First-principles data

1T-ZrTe2 (P-3m1), Pb substituting for Zr, 1 in 9; optB88-vdW (remark: doubtful: it includes the strain energy of another functional's geometry); energy of substitution: 2.9 eV
Ir8O15Si (P1, No. 1), intermediate pair configuration; DFT-HSE06 (remark: doubtful: it includes the strain energy of another functional's geometry); binding energy Eb of the defect pair (negative for attraction): -0.523 eV
RhSn intermetallic (P63/mmc, No. 194), (10-10)-oriented surface, 10.1 Å thick film; DFT-PBEsol (remark: doubtful); DOS within ~0.2 eV of EF: 0.314 states/eV per atom
Sr2GeO4 (strontium orthogermanate) (Fddd, No. 70), (010)-oriented surface, 7.8 Å thick film; HISS; calculated band gap: 4.7 eV
HfPdGa intermetallic (P-62c, No. 190), In-on-Pd substitution (In_Pd) (10-fold site), 1 out of 12; MGGAC; DOS within ~0.4 eV of EF: 0.374 states/eV per atom
tetragonal PbTiO3 (P4mm); DFT-PBEsol; lattice parameter a: 3.860 angstrom; cell parameter along the c axis: 4.265 angstrom [measured: a = 3.897, c = 4.144 Å (tetragonal)]
Ti2Mo2Ru intermetallic (I4/mmm, No. 139), (110)-oriented surface, 6.5 Å thick film; r²SCAN+D3(BJ)-ATM; DOS within ~0.2 eV of EF: 0.809 states/eV per atom
zinc-blende cadmium(II) sulfide (F-43m, No. 216), W-on-Cd substitution (W_Cd), 1 out of 16; mTASK (remark: doubtful); net spin magnetic moment per cell: 0.003 Bohr magnetons; largest local magnetic moment (spin contribution): 0.009 Bohr magnetons